Relaxed structures from a DFT study of these cases:
- an O vacancy with 2 N in place of 2 O beside it near the interface of amorphous HfO2 on amorphous In3GaZn2O8
- an O vacancy near the interface of amorphous HfO2 on amorphous In3GaZn2O8

They can include metastable forms and reference structures, such as a clean host or a free molecule. Learned potentials proposed many of the starting structures, and made any amorphous part.

A periodic cell (Ga10Hf40In30N2O157Zn20, charge +5, net moment 1 μB), relaxed in r2SCAN:
259
Lattice="11 0 0 0 11 0 0 0 26.6804" pbc="T T T"
O 7.862 0.981 0.004
O 4.297 5.744 0.347
In 1.691 9.278 0.286
O 5.044 0.015 0.536
Ga 0.799 4.108 0.764
O 3.433 8.267 0.757
O 10.482 5.419 0.913
In 9.587 1.85 0.959
Zn 5.009 1.901 1.048
O 0.37 7.804 1.151
O 6.933 5.317 1.443
Zn 6.874 7.422 1.448
O 7.397 9.635 1.484
O 8.825 7.345 1.607
In 9.593 9.401 1.804
O 0.525 2.647 1.924
O 0.682 10.222 1.944
In 1.827 0.979 2.023
In 4.816 9.508 1.979
O 1.895 5.036 2.059
In 3.629 6.5 2.139
Zn 7.182 0.43 2.186
In 8.832 5.268 2.301
O 3.509 2.206 2.371
Ga 0.703 6.473 2.42
O 9.201 0.414 2.475
O 6.303 2.252 2.549
Zn 5.868 4.117 2.464
O 9.073 3.21 2.75
O 5.356 7.614 2.8
O 3.121 10.452 2.971
Zn 2.972 3.794 3.328
O 2.093 7.324 3.34
O 4.548 5.011 3.519
O 5.797 10.698 3.529
Zn 4.331 0.954 3.71
O 10.496 5.859 3.675
In 1.558 9.251 3.715
Zn 7.708 2.38 3.912
In 10.935 3.472 3.924
O 10.268 9.086 3.915
O 0.673 1.332 4.193
O 7.876 5.634 4.219
In 9.973 0.144 4.479
In 5.784 6.552 4.647
In 9.241 7.368 4.654
O 8.031 0.669 4.929
O 1.838 3.779 4.934
O 7.285 8.047 4.999
In 6.659 9.93 5.269
O 3.585 1.481 5.374
O 7.042 3.069 5.627
O 9.779 3.683 5.641
Ga 8.072 4.63 5.796
O 3.886 6.847 5.778
O 1.906 9.198 5.789
In 1.592 1.529 6.07
In 2.67 5.198 6.23
O 6.284 5.421 6.336
O 4.758 9.721 6.362
O 10.777 0.115 6.482
O 9.958 7.95 6.542
Ga 3.42 8.442 6.502
Ga 4.264 0.468 6.735
Zn 5.469 3.562 6.797
In 7.643 1.436 6.885
Zn 0.33 9.246 6.878
O 7.463 10.365 7.169
O 5.577 1.56 7.395
O 8.784 5.382 7.423
O 1.06 5.528 7.471
In 10.535 4.026 7.62
O 3.812 4.175 7.629
O 2.738 0.512 7.757
O 0.851 2.372 7.875
Ga 9.191 7.105 7.914
O 9.075 2.302 8.065
Zn 6.625 5.971 8.101
O 2.967 8.116 8.387
In 10.393 0.628 8.467
O 6.478 4.001 8.734
Zn 1.405 6.792 8.816
O 7.602 7.577 8.794
O 0.587 9.646 8.859
In 7.021 9.735 9.034
Zn 2.209 2.137 9.219
Zn 5.427 1.224 9.342
O 10.489 7.071 9.316
In 2.657 10.11 9.303
In 4.598 4.33 9.583
O 9.061 10.053 9.619
O 4.856 10.319 9.616
In 8.076 3.242 9.739
O 5.394 6.305 9.692
O 7.265 1.095 9.754
O 10.051 4.245 9.758
O 4.064 2.382 9.905
Ga 10.342 8.838 10.122
In 3.974 7.579 10.237
O 10.441 1.134 10.447
O 2.27 0.583 10.676
Ga 9.794 5.861 10.765
O 2.094 6.671 10.767
O 1.725 3.125 11.016
In 7.111 7.166 11.009
O 6.656 9.229 11.098
O 7.985 5.265 11.159
In 8.539 0.486 11.262
O 9.191 7.648 11.32
O 3.379 9.12 11.442
In 10.684 2.951 11.503
Ga 5.1 10.15 11.626
O 8.546 2.643 11.749
O 4.077 4.385 11.743
O 0.207 9.346 11.745
Zn 0.733 0.233 11.751
In 3.485 1.924 11.881
In 1.971 4.889 12.017
O 10.821 5.139 12.166
O 5.392 0.955 12.308
O 5.493 7.092 12.391
In 1.742 8.096 12.498
Zn 8.186 4.212 12.81
Ga 4.571 5.677 12.937
O 10.899 1.43 13.02
In 9.463 8.661 13.143
O 8.601 10.568 13.08
O 2.924 6.313 13.504
O 2.657 1.077 13.591
O 5.114 9.859 13.584
O 0.056 7.362 13.676
N 6.394 3.863 13.759
O 1.256 3.883 13.905
Zn 5.994 8.174 14.008
O 7.848 7.756 14.053
N 5.508 4.472 14.225
Zn 3.27 10.412 14.347
Hf 6.1 0.538 14.375
O 9.11 4.679 14.383
Hf 0.036 5.507 14.379
O 2.247 8.79 14.41
Zn 9.606 0.629 14.517
Hf 1.069 1.955 14.666
O 0.299 10.91 15.311
O 7.846 0.523 15.383
O 5.096 1.985 15.363
O 10.264 2.411 15.491
Zn 8.249 6.692 15.547
Hf 2.941 7.329 15.499
O 4.893 7.771 15.632
O 1.542 5.891 15.852
O 5.501 10.598 16.058
O 10.027 5.993 16.157
O 2.179 2.104 16.333
O 6.783 5.539 16.288
O 2.873 10.556 16.291
O 7.503 2.844 16.437
Hf 9.268 3.895 16.385
Hf 5.778 3.814 16.484
Hf 1.021 9.866 16.844
Hf 4.043 1.042 16.931
O 7.574 7.902 17.093
Hf 5.736 8.897 17.214
O 4.016 3.527 17.343
O 2.245 8.011 17.263
Hf 7.783 0.979 17.357
O 10.636 8.297 17.422
O 0.082 4.118 17.524
Hf 0.552 6.408 17.657
O 9.472 10.738 17.686
Hf 1.981 3.329 17.925
O 8.646 4.82 18.093
O 5.846 1.403 18.154
O 9.186 2.152 18.274
Hf 7.084 6.084 18.302
Hf 8.942 8.867 18.422
O 7.125 10.1 18.445
O 5.995 4.431 18.527
O 5.219 7.392 18.457
O 4.435 9.951 18.494
O 1.152 10.785 18.579
O 3.267 1.793 18.737
O 2.045 5.245 18.731
O 0.814 2.241 19.237
Hf 10.372 0.663 19.352
Hf 9.994 3.777 19.449
Hf 5.079 2.921 19.527
O 10.602 5.945 19.489
O 8.243 7.256 19.541
Hf 3.549 8.232 19.506
O 1.464 7.806 19.808
O 9.923 9.562 20.048
Hf 5.812 10.708 20.064
Hf 2.376 0.755 20.238
O 6.72 2.512 20.507
O 8.507 4.603 20.588
Hf 1.459 5.851 20.666
O 3.599 6.604 20.667
O 4.472 1.081 20.761
O 9.689 2.075 20.759
O 2.637 9.802 20.805
O 4.981 9.078 20.919
O 0.509 0.272 21.104
O 4.241 3.804 21.109
O 0.311 4.121 21.101
Hf 9.23 6.372 21.18
Hf 0.615 9.128 21.267
O 7.281 10.645 21.342
O 2.223 2.042 21.798
O 0.039 7.046 21.886
Hf 7.494 3.515 22.015
O 8.001 7.644 22.131
Hf 0.198 2.242 22.169
O 6.355 5.233 22.35
Hf 4.335 5.574 22.297
O 2.198 5.689 22.545
Hf 4.106 2.211 22.719
Hf 3.823 9.193 22.686
Hf 8.151 9.565 22.703
O 10.159 9.43 22.839
O 1.897 8.617 22.869
O 8.793 5.323 23.035
O 4.124 0.098 23.148
O 6.165 2.411 23.249
O 8.896 2.63 23.311
O 4.749 7.427 23.286
O 3.981 4.089 23.634
O 0.529 0.735 23.764
Hf 7.215 6.603 23.818
O 0.414 3.325 23.867
Hf 1.302 6.899 23.867
O 7.214 8.665 24.283
O 8.56 10.949 24.284
O 3.192 1.898 24.609
Hf 9.675 4.248 24.595
Hf 7.471 1.736 24.715
Hf 10.457 10.283 24.736
O 6.084 0.22 24.932
O 10.883 5.945 24.916
O 3.701 9.234 24.887
O 5.7 5.817 24.991
O 2.766 6.323 25.06
Hf 4.084 0.161 25.306
Hf 1.131 1.924 25.31
O 0.542 8.53 25.273
O 7.996 3.534 25.52
O 8.386 6.253 25.471
Hf 3.812 4.321 25.618
Hf 4.44 7.401 25.631
Hf 7.229 9.903 26.091
O 10.551 3.141 26.215
O 9.24 9.163 26.228
O 10.807 0.581 26.25
O 5.273 3.155 26.324
O 2.127 3.539 26.317
Zn 6.702 4.712 26.315
Hf 9.997 7.147 26.369
O 2.346 0.341 26.535
O 5.999 8.297 26.579

A periodic cell (Ga10Hf40In30N2O157Zn20, charge +6), relaxed in r2SCAN:
259
Lattice="11 0 0 0 11 0 0 0 26.6804" pbc="T T T"
O 7.812 1.023 0.027
In 1.65 9.302 0.272
O 4.244 5.795 0.376
O 5.019 0.045 0.542
Ga 0.757 4.134 0.758
O 3.373 8.294 0.785
O 10.439 5.438 0.927
In 9.555 1.868 0.954
Zn 4.981 1.924 1.051
O 0.33 7.824 1.172
O 6.88 5.326 1.45
Zn 6.827 7.428 1.464
O 7.365 9.655 1.509
O 8.776 7.352 1.67
In 9.548 9.418 1.805
O 0.48 2.673 1.915
O 0.628 10.258 1.914
In 1.798 1.006 1.984
In 4.785 9.518 1.969
O 1.85 5.053 2.071
Zn 7.143 0.454 2.191
In 3.58 6.533 2.17
In 8.778 5.257 2.298
O 3.469 2.231 2.363
Ga 0.651 6.482 2.432
O 9.16 0.438 2.475
Zn 5.817 4.12 2.46
O 6.234 2.252 2.603
O 9.014 3.204 2.752
O 5.313 7.628 2.838
O 3.086 10.485 2.943
Zn 2.924 3.812 3.311
O 2.034 7.335 3.376
O 4.501 5.015 3.53
O 5.758 10.694 3.534
In 1.506 9.283 3.645
Zn 4.311 0.98 3.685
O 10.448 5.832 3.681
Zn 7.667 2.36 3.939
In 10.895 3.475 3.899
O 10.22 9.093 3.907
O 0.64 1.328 4.144
O 7.812 5.586 4.238
In 9.937 0.153 4.459
In 9.193 7.354 4.614
In 5.75 6.505 4.657
O 7.994 0.631 4.944
O 1.819 3.74 4.948
O 7.245 7.991 5.053
In 6.625 9.887 5.241
O 3.586 1.482 5.382
O 9.726 3.615 5.616
O 7.006 3.004 5.688
O 1.875 9.316 5.716
Ga 8.019 4.572 5.796
O 3.844 6.801 5.8
In 1.569 1.519 5.993
In 2.686 5.127 6.251
O 4.709 9.695 6.335
O 6.178 5.342 6.372
Ga 3.337 8.445 6.373
O 10.766 0.119 6.455
O 9.976 7.881 6.495
Ga 4.268 0.445 6.712
Zn 0.285 9.225 6.8
In 7.63 1.358 6.916
Zn 5.456 3.489 6.913
O 7.407 10.293 7.163
O 8.752 5.327 7.406
O 1.046 5.47 7.427
O 5.564 1.486 7.477
In 10.516 3.976 7.557
O 2.8 0.656 7.824
O 0.87 2.37 7.81
O 3.695 4.033 7.822
Ga 9.231 7.043 7.879
O 9.075 2.223 8.093
Zn 6.661 5.953 8.091
O 2.789 8.164 8.217
In 10.451 0.61 8.457
O 6.496 3.956 8.738
Zn 2.513 2.578 8.836
Zn 1.399 6.646 8.837
O 7.669 7.524 8.775
O 0.544 9.642 8.791
In 7.112 9.629 9.039
In 2.51 10.211 9.223
O 10.501 7.004 9.29
Zn 5.431 1.028 9.414
O 9.119 9.962 9.618
O 7.272 0.926 9.74
In 8.118 3.21 9.741
O 10.157 4.147 9.698
In 4.728 4.329 9.724
O 5.465 6.385 9.709
O 4.711 9.964 9.711
In 4.006 7.768 9.815
O 4.182 2.298 10.002
Ga 10.383 8.739 10.126
O 10.606 0.963 10.47
Ga 9.883 5.734 10.745
O 2.127 6.636 10.674
O 1.887 2.979 10.894
O 8.06 5.125 11.028
In 7.184 7.068 11.021
O 6.762 9.151 11.108
In 8.593 0.376 11.232
O 2.509 10.829 11.178
O 9.25 7.479 11.35
In 10.822 2.822 11.401
O 4.188 4.832 11.649
O 8.633 2.535 11.705
O 0.313 9.126 11.718
In 3.427 1.616 11.824
O 3.979 8.258 11.843
Ga 5.178 9.899 11.755
Zn 0.713 0.032 11.896
In 2.111 4.792 11.961
O 10.881 4.902 12.142
O 5.429 0.772 12.271
Ga 4.504 6.457 12.509
In 1.798 7.913 12.54
Zn 8.348 4.158 12.737
O 6.213 6.74 12.886
O 8.982 10.366 12.926
O 0.015 1.419 13.057
N 6.132 3.856 13.197
In 9.607 8.406 13.196
O 3.01 6.328 13.563
O 2.8 1.013 13.685
O 0.146 7.067 13.655
O 5.202 9.787 13.727
O 1.614 3.828 13.767
N 5.688 4.075 14.173
Zn 6.214 8.158 14.269
Zn 3.299 10.255 14.347
Zn 9.707 0.407 14.386
Hf 6.055 0.59 14.36
O 8.945 4.82 14.351
Hf 0.099 5.177 14.428
O 8.091 8.108 14.507
O 2.169 8.695 14.504
Hf 1.236 1.979 14.66
O 7.92 0.653 15.113
O 10.72 3.176 15.337
O 0.337 0.078 15.391
O 4.996 1.964 15.352
Zn 8.222 6.493 15.432
Hf 2.964 7.178 15.555
O 4.861 7.862 15.719
O 1.522 5.764 15.914
O 7.519 2.89 16.199
O 10.02 5.932 16.169
O 5.771 10.75 16.203
O 6.701 5.55 16.325
O 3.014 10.43 16.277
O 2.255 2 16.394
Hf 9.224 3.944 16.484
Hf 5.68 3.814 16.617
O 3.765 4.12 16.821
Hf 1.098 9.808 16.783
Hf 4.032 0.999 16.965
Hf 7.705 1.042 17.154
O 7.439 7.965 17.19
O 2.208 7.955 17.277
Hf 5.666 8.979 17.282
O 10.601 8.353 17.391
O 9.344 10.804 17.601
O 0.049 4.219 17.692
Hf 0.481 6.432 17.664
Hf 2.029 3.525 17.789
O 5.84 1.85 17.912
O 9.217 2.252 18.047
O 8.541 4.881 18.15
Hf 6.988 6.182 18.31
Hf 8.892 8.94 18.389
O 5.135 7.503 18.546
O 4.367 10.157 18.544
O 1.2 10.772 18.477
O 5.8 4.538 18.578
O 7.052 10.234 18.555
O 3.386 2.12 18.688
O 2.024 5.346 18.786
O 0.891 2.221 19.125
Hf 10.393 0.732 19.204
Hf 9.96 3.835 19.472
O 10.548 6.021 19.533
O 8.194 7.325 19.557
Hf 3.463 8.293 19.556
Hf 5.172 2.962 19.676
O 1.405 7.886 19.847
O 9.918 9.656 19.972
Hf 2.386 0.871 20.11
Hf 5.806 10.673 20.196
O 9.708 2.079 20.633
O 6.816 2.53 20.562
O 4.486 1.139 20.718
O 8.494 4.645 20.651
Hf 1.399 5.911 20.689
O 3.525 6.69 20.739
O 2.615 9.899 20.808
O 0.523 0.343 20.997
O 4.944 9.075 20.973
O 0.309 4.116 21.074
O 4.282 3.857 21.204
Hf 9.173 6.446 21.184
Hf 0.582 9.231 21.25
O 7.222 10.734 21.508
O 2.224 2.072 21.742
O 10.98 7.085 21.923
Hf 0.191 2.244 22.104
Hf 7.455 3.614 22.1
O 7.942 7.691 22.173
O 6.3 5.318 22.4
Hf 4.273 5.64 22.361
O 2.135 5.707 22.572
Hf 3.755 9.245 22.716
Hf 4.065 2.262 22.751
O 10.121 9.501 22.82
Hf 8.111 9.595 22.775
O 1.837 8.669 22.868
O 8.731 5.358 23.077
O 4.114 0.144 23.152
O 6.12 2.463 23.282
O 8.865 2.651 23.285
O 4.688 7.491 23.342
O 0.518 0.746 23.734
O 3.924 4.133 23.68
O 0.382 3.327 23.83
Hf 7.172 6.646 23.864
Hf 1.239 6.943 23.866
O 8.54 10.974 24.338
O 7.177 8.693 24.35
O 3.148 1.924 24.614
Hf 9.666 4.254 24.579
Hf 7.44 1.751 24.717
Hf 10.443 10.315 24.734
O 6.056 0.245 24.943
O 10.829 5.972 24.922
O 3.626 9.287 24.914
O 5.645 5.861 25.023
O 2.709 6.374 25.077
Hf 4.054 0.201 25.317
Hf 1.097 1.959 25.283
O 0.496 8.554 25.278
O 7.965 3.561 25.493
O 8.324 6.298 25.53
Hf 3.771 4.373 25.658
Hf 4.38 7.444 25.651
Hf 7.192 9.933 26.125
O 10.777 0.623 26.231
O 10.518 3.171 26.204
O 2.086 3.564 26.319
Zn 6.683 4.738 26.31
O 9.209 9.186 26.258
O 5.233 3.203 26.358
Hf 9.952 7.163 26.388
O 2.31 0.373 26.537
O 5.927 8.347 26.632

A periodic cell (Ga10Hf40In30N2O157Zn20, charge +4), relaxed in r2SCAN:
259
Lattice="11 0 0 0 11 0 0 0 26.6804" pbc="T T T"
O 7.889 0.969 0.005
O 4.323 5.736 0.336
In 1.709 9.274 0.285
O 5.05 0.024 0.542
O 3.455 8.264 0.747
Ga 0.821 4.103 0.766
O 10.502 5.417 0.92
In 9.607 1.849 0.96
Zn 5.008 1.91 1.052
O 0.391 7.802 1.153
O 6.953 5.322 1.438
Zn 6.892 7.425 1.438
O 7.407 9.632 1.475
O 8.844 7.349 1.61
In 9.603 9.405 1.803
O 0.542 2.647 1.935
O 0.691 10.22 1.943
In 1.837 0.976 2.024
In 4.826 9.511 1.975
O 1.914 5.04 2.053
In 3.64 6.5 2.119
Zn 7.186 0.437 2.158
In 8.848 5.273 2.304
O 3.517 2.204 2.381
Ga 0.716 6.47 2.424
O 9.206 0.417 2.481
O 6.323 2.264 2.531
Zn 5.881 4.127 2.457
O 9.085 3.213 2.754
O 5.366 7.617 2.788
O 3.124 10.445 2.974
Zn 2.98 3.798 3.335
O 2.109 7.327 3.335
O 4.557 5.017 3.508
O 5.803 10.709 3.521
Zn 4.323 0.944 3.724
O 10.506 5.869 3.681
In 1.558 9.248 3.722
Zn 7.711 2.379 3.909
In 10.934 3.47 3.938
O 10.269 9.093 3.916
O 0.665 1.333 4.212
O 7.881 5.649 4.215
In 9.965 0.146 4.494
In 5.773 6.569 4.642
In 9.237 7.377 4.657
O 8.025 0.68 4.94
O 1.833 3.8 4.925
O 7.278 8.063 4.995
In 6.65 9.945 5.275
O 3.563 1.482 5.376
O 7.031 3.08 5.617
O 9.771 3.694 5.65
Ga 8.063 4.641 5.791
O 3.871 6.867 5.779
O 1.881 9.197 5.797
In 1.572 1.524 6.097
In 2.64 5.225 6.229
O 6.272 5.43 6.316
O 4.741 9.734 6.352
O 10.743 0.135 6.508
O 9.94 7.973 6.544
Ga 3.401 8.456 6.524
Ga 4.242 0.476 6.746
Zn 5.451 3.575 6.777
In 7.622 1.458 6.896
Zn 0.31 9.272 6.899
O 7.439 10.387 7.178
O 5.553 1.579 7.392
O 8.764 5.407 7.413
O 1.033 5.544 7.479
In 10.502 4.045 7.647
O 3.793 4.186 7.595
O 2.704 0.5 7.747
O 0.82 2.388 7.887
Ga 9.161 7.13 7.913
O 9.042 2.334 8.078
Zn 6.589 5.996 8.081
O 2.943 8.137 8.396
In 10.352 0.659 8.503
O 6.452 4.021 8.723
Zn 1.365 6.826 8.815
O 7.566 7.602 8.776
O 0.541 9.677 8.879
In 6.981 9.761 9.042
Zn 5.387 1.261 9.348
Zn 2.129 2.156 9.268
O 10.444 7.101 9.321
In 2.627 10.119 9.318
In 4.562 4.346 9.554
O 5.339 6.329 9.633
O 9.015 10.102 9.644
O 4.822 10.36 9.602
O 7.226 1.144 9.758
In 8.038 3.281 9.769
O 9.995 4.276 9.783
O 4.004 2.404 9.896
Ga 10.287 8.866 10.131
In 3.934 7.571 10.296
O 10.372 1.208 10.481
O 2.218 0.609 10.667
O 2.03 6.71 10.742
Ga 9.727 5.891 10.785
O 1.636 3.119 11.045
In 7.046 7.171 10.988
O 6.592 9.227 11.078
O 7.925 5.292 11.187
In 8.481 0.55 11.29
O 9.127 7.687 11.31
O 3.303 9.163 11.422
In 10.592 3.008 11.617
Ga 5.044 10.166 11.61
O 4.021 4.401 11.694
Zn 0.692 0.285 11.758
O 8.457 2.701 11.805
O 0.127 9.397 11.767
In 3.458 1.948 11.889
In 1.925 4.916 11.962
O 10.804 5.21 12.153
O 5.352 0.947 12.294
O 5.351 7.116 12.293
In 1.665 8.129 12.517
Zn 7.898 4.229 12.901
Ga 4.501 5.667 12.935
O 10.792 1.405 13.056
In 9.376 8.713 13.13
O 8.4 10.612 13.108
O 2.812 6.349 13.434
O 2.576 1.064 13.554
O 5.075 9.837 13.561
O 10.968 7.42 13.698
O 1.182 3.862 13.861
O 7.776 7.747 14.006
Zn 5.913 8.129 13.959
N 6.356 4.103 14.142
O 9.157 4.633 14.338
Hf 0.009 5.524 14.349
Zn 3.249 10.438 14.348
Hf 6.167 0.441 14.354
N 5.293 4.697 14.352
O 2.243 8.797 14.424
Zn 9.575 0.622 14.575
Hf 1.021 1.958 14.674
O 5.162 1.915 15.296
O 0.289 10.893 15.318
O 7.865 0.43 15.467
O 10.234 2.389 15.541
Zn 8.296 6.755 15.515
Hf 2.939 7.303 15.473
O 4.902 7.708 15.623
O 1.548 5.864 15.823
O 5.497 10.54 16.033
O 10.03 5.997 16.153
O 2.184 2.114 16.291
Hf 5.819 3.827 16.296
O 7.03 5.476 16.31
O 2.875 10.588 16.297
Hf 9.229 3.915 16.367
O 7.524 2.789 16.508
Hf 1.043 9.85 16.841
Hf 4.101 1.056 16.898
O 7.614 7.897 17.081
O 2.255 7.987 17.231
Hf 5.77 8.859 17.2
O 4.111 3.382 17.288
Hf 7.816 0.96 17.413
O 10.666 8.268 17.429
O 0.107 4.102 17.504
Hf 0.571 6.373 17.63
O 9.521 10.707 17.71
Hf 2.016 3.3 17.897
O 5.864 1.29 18.221
O 8.707 4.756 18.151
O 9.218 2.097 18.348
Hf 7.141 6.032 18.282
O 5.26 7.357 18.443
Hf 8.975 8.841 18.427
O 5.98 4.453 18.484
O 4.467 9.896 18.491
O 7.161 10.05 18.451
O 1.187 10.748 18.594
O 3.286 1.764 18.72
O 2.097 5.213 18.7
O 0.846 2.221 19.219
Hf 10.413 0.629 19.37
Hf 10.057 3.738 19.445
Hf 5.123 2.921 19.461
O 10.664 5.925 19.491
O 8.296 7.217 19.533
Hf 3.613 8.203 19.507
O 1.528 7.789 19.817
Hf 5.84 10.694 20.034
O 9.956 9.525 20.071
Hf 2.421 0.728 20.227
O 6.761 2.528 20.474
O 8.597 4.573 20.626
Hf 1.516 5.825 20.644
O 3.651 6.552 20.645
O 4.506 1.06 20.754
O 9.747 2.048 20.795
O 2.687 9.783 20.814
O 5.021 9.047 20.919
O 0.563 0.246 21.114
O 4.293 3.772 21.09
O 0.389 4.093 21.097
Hf 9.281 6.36 21.172
Hf 0.666 9.107 21.262
O 7.31 10.637 21.324
O 2.27 2.022 21.787
O 0.088 7.026 21.889
Hf 7.527 3.495 21.997
O 8.04 7.635 22.119
Hf 0.259 2.23 22.168
O 6.402 5.22 22.339
Hf 4.381 5.546 22.276
O 2.245 5.68 22.536
Hf 4.149 2.192 22.693
Hf 3.862 9.183 22.677
Hf 8.191 9.557 22.679
O 10.198 9.418 22.843
O 1.937 8.604 22.876
O 4.163 0.086 23.146
O 8.835 5.334 23.053
O 6.199 2.39 23.242
O 8.915 2.628 23.325
O 4.78 7.409 23.28
O 4.017 4.069 23.62
O 0.571 0.722 23.771
Hf 7.252 6.597 23.807
Hf 1.331 6.881 23.85
O 0.443 3.315 23.874
O 7.251 8.662 24.265
O 8.587 10.942 24.276
O 3.22 1.89 24.604
Hf 9.701 4.238 24.594
Hf 7.499 1.733 24.714
Hf 10.485 10.276 24.73
O 6.111 0.213 24.939
O 10.914 5.936 24.921
O 3.736 9.226 24.882
O 5.733 5.805 24.98
O 2.794 6.306 25.052
Hf 4.109 0.156 25.301
Hf 1.16 1.915 25.315
O 0.568 8.522 25.272
O 8.029 3.524 25.538
O 8.409 6.258 25.479
Hf 3.835 4.309 25.601
Hf 4.468 7.388 25.612
Hf 7.26 9.89 26.075
O 10.582 3.137 26.223
O 9.267 9.16 26.228
O 10.827 0.578 26.251
O 5.296 3.151 26.321
O 2.157 3.53 26.324
Zn 6.727 4.71 26.311
Hf 10.025 7.141 26.366
O 2.366 0.334 26.535
O 6.025 8.29 26.559
